First-principles data

[optB88-vdW on rev-vdW-DF2 geometries] bare (111)-oriented iridium surface, ordered monolayer of the alcohol C18H38O (R-OH → RO* + ½ H2, R = octadecyl), areal density 3.93 nm⁻², 1-molecule supercell (remark: not checked against measurements; a thicker slab probably binds a little more strongly): reaction energy per molecule relative to the uncoated surface and gas-phase molecules (negative = favorable) = -2.18 eV
[rev-vdW-DF2] bare (0001)-oriented ruthenium surface, ordered monolayer of the carboxylic acid C7H5F9O2 (R-COOH → RCOO* + ½ H2, R = 1H,1H,2H,2H-perfluorohexyl), areal density 2.65 nm⁻², 1-molecule supercell (remark: not checked against measurements): reaction energy per molecule relative to the uncoated surface and gas-phase molecules (negative = favorable) = -1.70 eV, reaction energy per unit area relative to the uncoated surface and gas-phase molecules (negative = favorable) = -4.5 eV/nm², work function of the surface without the monolayer = 5.35 eV
[optB88-vdW on rev-vdW-DF2 geometries] clean wz-ZnO(10-10) surface, ordered monolayer of the carboxylic acid C12H24O2 (R-COOH → RCOO* + H*, R = undecyl, H* on a surface anion), areal density 4.47 nm⁻², 3-molecule supercell (remark: not checked against measurements): reaction energy per molecule relative to the uncoated surface and gas-phase molecules (negative = favorable) = -3.27 eV
[rev-vdW-DF2] Si(111), with one OH on each top Si atom, ordered monolayer of the aminosilane C12H29NSi (O-H* + R-SiMe2(NMe2) → O-SiMe2R* + HNMe2, R = octyl), areal density 2.23 nm⁻², 2-molecule supercell (remark: not checked against measurements): reaction energy per molecule relative to the uncoated surface and gas-phase molecules (negative = favorable) = -1.25 eV, reaction energy per unit area relative to the uncoated surface and gas-phase molecules (negative = favorable) = -2.8 eV/nm²
[rev-vdW-DF2] bare (110)-oriented niobium surface, ordered monolayer of the carboxylic acid C7H6O2 (R-COOH → RCOO* + ½ H2, R = phenyl), areal density 3.72 nm⁻², 2-molecule supercell (remark: not checked against measurements; a carboxylate has bent over, and binds through its carbon too): reaction energy per molecule relative to the uncoated surface and gas-phase molecules (negative = favorable) = -3.43 eV, reaction energy per unit area relative to the uncoated surface and gas-phase molecules (negative = favorable) = -12.8 eV/nm²
[rev-vdW-DF2] clean (110) facet of NiAl, ordered monolayer of the thiol C18H38S (R-SH → RS* + ½ H2, R = octadecyl), areal density 3.46 nm⁻², 2-molecule supercell (remark: not checked against measurements): reaction energy per molecule relative to the uncoated surface and gas-phase molecules (negative = favorable) = -2.62 eV, reaction energy per unit area relative to the uncoated surface and gas-phase molecules (negative = favorable) = -9.1 eV/nm², work function of the surface without the monolayer = 4.91 eV
[rev-vdW-DF2] bare (110)-oriented tantalum surface, ordered monolayer of C6H6O (R-OH → RO* + ½ H2, R = phenyl), areal density 5.21 nm⁻², 2-molecule supercell (remark: not checked against measurements): reaction energy per molecule relative to the uncoated surface and gas-phase molecules (negative = favorable) = -2.29 eV, reaction energy per unit area relative to the uncoated surface and gas-phase molecules (negative = favorable) = -11.9 eV/nm², work function of the surface without the monolayer = 5.01 eV
[r2SCAN+rVV10 on rev-vdW-DF2 geometries] bare tetragonal SrTiO3(001), SrO-ended, ordered monolayer of the amine C10H6F17N (R-NH2 → RNH2*, R = 1H,1H,2H,2H-perfluorodecyl), areal density 1.65 nm⁻², 1-molecule supercell (remark: not checked against measurements): reaction energy per molecule relative to the uncoated surface and gas-phase molecules (negative = favorable) = -1.66 eV